Simulation summary

crystal  space group  functional  remark  result  experiment
LuCu2  I4/mmm  r2SCAN meta-GGA  -  magnetic moment per atom 0.00 μ_B/atom  -
Al₄ThTb  F-43m  r2SCAN meta-GGA  -  volume per atom 21.0 Å^3/atom  -
BaSnGe3O9  P-6c2  r2SCAN meta-GGA  -  density ρ 4.79 g cm⁻³; formation energy ΔEcp relative to the most competing phases 7 meV/atom; E_coh 5.13 eV/atom  -
Cu₄SrCsSi₂  P6₃/mmc  r2SCAN+rVV10  -  formation enthalpy -0.20 eV/atom  -
SnGaIr  P4/nmm  r2SCAN meta-GGA  -  volume per atom 19.2 Å^3/atom  -
AlTh₂  I4/mcm  DFT (PBE)  -  density ρ 9.65 g cm⁻³; formation energy ΔEcp relative to the most competing phases -10 meV/atom; E_coh 5.57 eV/atom; N(EF) 1.00 per eV per atom  density = 9.63 g/cm³ (CuAl2 type (C16), calculated from measured cell, X-ray)
Zr₂BBr₂  R-3m  rev-vdW-DF2  -  volume per atom 20.9 Å^3/atom  -
AlPO₄ (framework type CAN) at T = 330 K and p = 1.7 bar  -  PBE-D3(BJ)  -  framework energy relative to the quartz phase 10.4 kJ/mol per T  -
TlLa₂(101) slab  I4/mmm  DFT (PBE)  -  surface energy per unit area 0.75 J m⁻²  -
In₂Zn₂S₅  R3m  HSE06 hybrid DFT  -  calculated Eg 0.90 eV  band gap = 2.7 eV (IIIa, 300 K, direct, E perpendicular to c, absorption)
Be71Cd  P-62m  r2SCAN meta-GGA  -  formation enthalpy 0.04 eV/atom  -
Zn₂Pd₂La  I4/mmm  r2SCAN meta-GGA  -  density ρ 8.24 g cm⁻³; formation energy ΔEcp relative to the most competing phases 33 meV/atom; E_coh 3.68 eV/atom; N(EF) 0.46 per eV per atom  -
chalcopyrite CuBS₂(110) slab  -  HSE06, with the vacuum from r2SCAN+rVV10  -  HSE06 ionization potential 5.89 eV; electron affinity χ of the lowest-energy surface calculated with HSE06 3.15 eV  -
PaOI₂  R3m  r2SCAN+rVV10  the magnetic order is undecided  maximum local magnetic moment 0.64 μB; net magnetization 0.11 T; lowest energy among non-FM spin configurations, referenced to FM 0.0 meV per magnetic atom  -
Al2O3: α-Al2O3 with 1 Al and 1 H added, in charge state +2, structure 5631b4  -  Ours   (PBEsol)  -  E − E_start -0.39 eV  -
GaHfSb  I4/mmm  r2SCAN meta-GGA  -  volume per atom 20.9 Å^3/atom  -